DFT results

Cu self-diffusion along the Σ7 (321)[-111] symmetric tilt grain boundary in fcc Cu by r2SCAN meta-GGA (remark: this method missed its lab check) => Cu vacancy formation energy 0.35 eV, E_f(Cu_i) 0.49 eV